| formula | system | theory | remark | s-orbital spin population in the atom's PAW sphere [electrons] | atomic p spin population (PAW sphere) [electrons] | d-orbital spin population in the atom's PAW sphere [electrons] |
|---|---|---|---|---|---|---|
| a-Ga2O3 | Ga atom (neighbours O at 1.85, 1.87, 1.93 and 1.95 Å; H at 1.77 Å; nearest metal Ga at 3.02 Å; 1.77 Å from the defect) at interstitial H (charge 0; as H on metal; nearest metals Ga at 1.8 Å, Ga at 1.9 Å, Ga at 2.4 Å, Ga at 2.9 Å and Ga at 3.0 Å) | r²SCAN | a learned potential made the glass; the structure isn't a minimum in HSE06; this form is never the stable one in HSE06 | 0.009 | 0.024 | 0.029 |